Q: What does r²SCAN give for the europium vanadium oxide EuVO4 in #88?
A: The average phonon frequency of the Eu atoms is 127 cm⁻¹, the average phonon frequency of the V atoms is 401 cm⁻¹ and the average phonon frequency of the O atoms is 424 cm⁻¹.

Q: What does r²SCAN give for PbBaSi2O6 in #63?
A: The average phonon frequency of the Ba atoms is 94 cm⁻¹, the average phonon frequency of the Pb atoms is 92 cm⁻¹, the average phonon frequency of the Si atoms is 594 cm⁻¹ and the average phonon frequency of the O atoms is 467 cm⁻¹.

Q: What does r2SCAN+rVV10 give for monoclinic SiAs?
A: The average phonon frequency of the Si atoms is 342 cm⁻¹ and the average phonon frequency of the As atoms is 168 cm⁻¹.

Q: What does r²SCAN give for RbH2PO2 in #62?
A: The average phonon frequency of the Rb atoms is 79 cm⁻¹, the average phonon frequency of the H atoms is 1347 cm⁻¹, the average phonon frequency of the P atoms is 475 cm⁻¹ and the average phonon frequency of the O atoms is 416 cm⁻¹.

Q: What does r²SCAN give for the niobium oxide Nb4O5 in #137?
A: The average phonon frequency is 359 cm⁻¹, the Debye temperature from the mean lattice vibrational frequency is 689 K, the width of the largest phonon bandgap is 24 cm⁻¹, the zero-point energy is 66.8 meV per atom and the specific heat at constant volume at 298 K is 0.382 J/(g K).

Q: What does r2SCAN+rVV10 give for GaSiAsS in #156?
A: The average phonon frequency of the Ga atoms is 173 cm⁻¹, the average phonon frequency of the Si atoms is 346 cm⁻¹, the average phonon frequency of the As atoms is 172 cm⁻¹ and the average phonon frequency of the S atoms is 258 cm⁻¹.

Q: What does r²SCAN give for the lead technetium oxide PbTcO3 in #227?
A: The average phonon frequency is 303 cm⁻¹, the Debye temperature from the mean lattice vibrational frequency is 581 K, the width of the largest phonon bandgap is 8 cm⁻¹, the zero-point energy is 56.3 meV per atom and the specific heat at constant volume at 298 K is 0.286 J/(g K).

Task: estimate the r2SCAN+U result for Mn2GeO4 in Pbam.
Answer: average phonon frequency of the Mn atoms 198 cm⁻¹, average phonon frequency of the Ge atoms 272 cm⁻¹ and average phonon frequency of the O atoms 447 cm⁻¹